Within r2SCAN, on the structure from HSEsol, AlAs₃Te₆ (Cm) is found to have an electronic permittivity in r2SCAN of 22.34.
Within PBEsol, DyCu₄Ag (F-43m) is found to have a bulk modulus of 129 GPa.
the δ-Sb₂Te(0001) surface was studied in r2SCAN+D4, where its surface energy equals 0.17 J/m2.
SrZn₂(AsO₄)₂ (P2₁/c) was studied in r²SCAN, where its energy of formation equals -1.88 eV/atom.